Computed values

When CoCrF6 in No. 2 (T = 300 K) is calculated with r2SCAN+U, the lattice thermal conductivity within one 100 nm grain (a) is 6.3 W/(m K), the lattice thermal conductivity within one 100 nm grain (b) is 6.7 W/(m K) and the lattice thermal conductivity within one 100 nm grain (c) is 8.7 W/(m K). We ran r2SCAN+U on CuCr3O8 in No. 12 (T = 300 K) and found that its lattice thermal conductivity within one 100 nm grain (a) is 3.0 W/(m K), its lattice thermal conductivity within one 100 nm grain (b) is 4.1 W/(m K) and its lattice thermal conductivity within one 100 nm grain (c) is 1.9 W/(m K). We ran DFT-r2SCAN on palladium selenate in No. 15 (T = 600 K) and found that its lattice thermal conductivity within one 100 nm grain (a) is 2.5 W/(m K), its lattice thermal conductivity within one 100 nm grain (b) is 0.87 W/(m K) and its lattice thermal conductivity within one 100 nm grain (c) is 2.4 W/(m K). When NdTiO3 in No. 62 (T = 300 K) is calculated with r2SCAN+U, the lattice thermal conductivity within one 100 nm grain (a) is 3.7 W/(m K), the lattice thermal conductivity within one 100 nm grain (b) is 4.3 W/(m K) and the lattice thermal conductivity within one 100 nm grain (c) is 4.0 W/(m K). We ran r2SCAN+rVV10 on Sr3TeSe2 in P-3m1 (at 300 K) and found that its lattice thermal conductivity within one 100 nm grain (a) is 5.8 W/(m K), its lattice thermal conductivity within one 100 nm grain (b) is 5.8 W/(m K) and its lattice thermal conductivity within one 100 nm grain (c) is 5.6 W/(m K). When BaNi2S4 in No. 11 (T = 600 K) is calculated with DFT-r2SCAN, the lattice thermal conductivity within one 100 nm grain (a) is 2.0 W/(m K), the lattice thermal conductivity within one 100 nm grain (b) is 2.7 W/(m K) and the lattice thermal conductivity within one 100 nm grain (c) is 1.2 W/(m K). We ran DFT-r2SCAN on Ti2Ni2AlSb in No. 122 (T = 600 K) and found that its lattice thermal conductivity within one 100 nm grain (a) is 4.3 W/(m K), its lattice thermal conductivity within one 100 nm grain (b) is 4.3 W/(m K) and its lattice thermal conductivity within one 100 nm grain (c) is 3.9 W/(m K). When Dy2Cu(SO4)2(TeO3)2 in No. 2 (T = 600 K) is calculated with DFT-r2SCAN, the lattice thermal conductivity within one 100 nm grain (a) is 1.4 W/(m K), the lattice thermal conductivity within one 100 nm grain (b) is 0.99 W/(m K) and the lattice thermal conductivity within one 100 nm grain (c) is 1.1 W/(m K). We ran DFT-r2SCAN on Sr3DyRhO6 in No. 167 (T = 300 K) and found that its lattice thermal conductivity within one 100 nm grain (a) is 3.0 W/(m K), its lattice thermal conductivity within one 100 nm grain (b) is 3.0 W/(m K) and its lattice thermal conductivity within one 100 nm grain (c) is 5.3 W/(m K). We ran DFT-r2SCAN on Cu2PdO4 in No. 2 (T = 600 K) and found that its lattice thermal conductivity within one 100 nm grain (a) is 6.0 W/(m K), its lattice thermal conductivity within one 100 nm grain (b) is 4.4 W/(m K) and its lattice thermal conductivity within one 100 nm grain (c) is 4.8 W/(m K). We ran r2SCAN+rVV10 on Y2Cl3 in C2/m (at 300 K) and found that its lattice thermal conductivity within one 100 nm grain (a) is 1.5 W/(m K), its lattice thermal conductivity within one 100 nm grain (b) is 4.6 W/(m K) and its lattice thermal conductivity within one 100 nm grain (c) is 1.8 W/(m K). We ran r2SCAN+U on copper cobaltite in No. 74 (T = 600 K) and found that its lattice thermal conductivity within one 100 nm grain (a) is 11 W/(m K), its lattice thermal conductivity within one 100 nm grain (b) is 9.8 W/(m K) and its lattice thermal conductivity within one 100 nm grain (c) is 9.6 W/(m K). When Sr3IrO6 in No. 148 (T = 300 K) is calculated with DFT-r2SCAN, the lattice thermal conductivity within one 100 nm grain (a) is 3.4 W/(m K), the lattice thermal conductivity within one 100 nm grain (b) is 3.4 W/(m K) and the lattice thermal conductivity within one 100 nm grain (c) is 2.8 W/(m K). We ran DFT-r2SCAN on HfZrRh2Sb2 in No. 160 (T = 300 K) and found that its lattice thermal conductivity within one 100 nm grain (a) is 8.5 W/(m K), its lattice thermal conductivity within one 100 nm grain (b) is 8.5 W/(m K) and its lattice thermal conductivity within one 100 nm grain (c) is 7.6 W/(m K). When Ba2ScHO3 in I4mm (at 300 K) is calculated with DFT-r2SCAN, the lattice thermal conductivity within one 100 nm grain (a) is 3.9 W/(m K), the lattice thermal conductivity within one 100 nm grain (b) is 3.9 W/(m K) and the lattice thermal conductivity within one 100 nm grain (c) is 1.6 W/(m K). When AuCrSe4 in No. 10 (T = 300 K) is calculated with DFT-r2SCAN, the lattice thermal conductivity within one 100 nm grain (a) is 2.7 W/(m K), the lattice thermal conductivity within one 100 nm grain (b) is 14 W/(m K) and the lattice thermal conductivity within one 100 nm grain (c) is 3.9 W/(m K).